Crystal & Symmetry & expt. & Method & Result \\
\hline
PdK2C2 & Immm & - & r2SCAN & ΔEf -0.01 eV/atom \\
SrTeO3 & R3c & SrTeO3 (phase not stated): density = 4.82 g/cm³ & r2SCAN & density 4.94 g/cm3; formation energy ΔEcp relative to the most competing phases 85 meV per atom; crystal binding energy relative to isolated atoms 4.54 eV/atom \\
NdSbO4 & P21/c & - & r2SCAN & incompressibility 157 GPa \\
CuTa2Se4 & Pm & - & PBE & calculated VBM–CBM gap 0.00 eV \\
NaTlB2H8 & R-3m & - & r2SCAN & net spin moment 0.00 Bohr magnetons per atom \\
NbNaSe2 & P63/mmc & - & optB86b-vdW & calculated VBM–CBM gap 0.52 eV \\
GaCsSe2-mC16 & - & - & r2SCAN+rVV10 & mean atomic volume 33.3 Å3/atom \\
3R-TaS2 & R3m & - & r2SCAN & smallest principal plasma frequency ħω_p 0.55 eV; flat-surface absorptance averaged over the solar spectrum 70 %; localized surface plasmon resonance quality factor −ε1/ε2 at 1550 nm 0.88; R at 1550 nm 71 %; reflectance contrast between polarisations at 1550 nm 51 points; plasma frequency anisotropy ωp,mid/ωp,max along the principal axes 1 \\